First-principles data

GGA-PBEsol predicts that ReO3-type tungstia (biaxially strained by -1% in the (110) plane) (remark: without LO-TO splitting) has a highest zone-center phonon frequency of 624 cm⁻¹. r2SCAN meta-GGA predicts that TiSrY2O6 (R32, #155) has a computed band gap of 2.50 eV. GGA-PBEsol gives B3N2P (Cm, #8) (-1.2% strain applied along the [010] axis) (remark: doubtful) a hole mass (harmonic mean over directions) of 0.403 m_e. r2SCAN meta-GGA predicts that Mn4Cr3CdO12 (R-3, #148) has a net magnetic moment of 1.20 μB per atom. PW91+SOC predicts that tungsten monophosphide (P-6m2, #187) has a computed band gap of 0.00 eV. Experiment gives WP (B31, Pnma) a band gap of 0 eV (a metal, no gap). GGA-PBEsol gives NiPdCo (P3m1, #156) (biaxially strained by -1.5% in the (11-20) plane) a computed band gap of 0.00 eV. GGA-PBE gives ZnCdSSe (Pmm2, #25) (at 1.5 gigapascals) a hole mass (harmonic mean over directions) of 0.267 m_e. PBE+D3(BJ) predicts that platinum disulphide (P-3m1, #164) has a lowest optical phonon at the zone centre (negative if imaginary) of 292.1 cm⁻¹. HSE06 hybrid DFT predicts that CdZnS2 (P-6m2) has a computed smallest direct gap of 0.533 eV. r2SCANh predicts that AlYSc3N5 (R3m, #160) has a computed smallest direct gap of 2.172 eV. DFT-LDA gives cubic perovskite barium metatitanate (+2% strain applied along the [001] axis) a mean electron effective mass of 0.58 electron masses. Experimentally, unstrained BaTiO3 (phase not stated) has an electron mass of 10 m_e (smallest effective mass, slightly oxygen-deficient). GGA-PBE gives H4MnO2BrCl (Cm, #8) a largest spin moment on one atom of 4.112 μB. GGA-PBEsol gives CoFeBa2O6 (Fm-3m, #225) a density of states within about 0.2 eV of the Fermi level of 0.489 states/eV per atom, a spin polarisation near the Fermi level of -58.42 % and a largest spin moment on one atom of 2.629 μB. PET-OMat-S (machine-learned potential) gives AlB7N8 (Imm2, #44) (remark: doubtful: it includes the strain energy of another functional's geometry) a formation energy of -1.03 eV per atom. PW91 predicts that CuPt-ordered AlGaAs2 (biaxially strained by +2% in the (0001) plane) has a volume of 24.4 Å³ per atom. PET-OMAD-S (machine-learned potential) gives TiGeSi2N4O2 (P1, #1) (-1% strain applied along the [010] axis) a volume of 13.4 Å³ per atom. r2SCAN+D3(BJ) gives ReVSTe3 (P3m1, #156) (at 1 gigapascals) a change in volume of -2.813 %. PBE+D3(BJ) predicts that MoSnS2Se2 (P3m1, #156) has a density of 5.826 g/cm³, a mean distance to the nearest neighbour of 2.554 Å, a lattice constant a of 3.430 Å, a lattice constant c of 12.22 Å and a mean distance from the Sn site to its 6 nearest neighbours of 2.631 Å. GGA-PBE gives AlInSb2 (P3m1, #156) a volume of 33.2 Å³ per atom. WC predicts that RhRu2 (Cmcm, #63) (biaxially strained by -3% in the (100) plane) has a density of states within about 0.2 eV of the Fermi level of 0.813 states/eV per atom. GGA-PBEsol gives Nb2PbCaO6 (Amm2, #38) (-3% strain applied along the [100] axis) a lattice constant a of 3.916 Å, a lattice constant b of 8.005 Å, a lattice constant c of 8.017 Å, a density of 6.991 g/cm³, a mean distance to the nearest neighbour of 2.108 Å and a shortest distance from Ca to its first shell of neighbours of 2.529 Å. MACE-MPA-0 (machine-learned potential) predicts that Al2CuAg (P4/mmm, #123) has a formation energy of -0.09 eV per atom. r2SCAN meta-GGA gives Sr2BaP2O8 (R-3m, #166) (biaxially strained by +4.5% in the (0001) plane) a mean electron effective mass of 0.43 electron masses. r2SCAN meta-GGA gives Al2In4NSb5 (P3m1, #156) a formation energy of 0.03 eV per atom.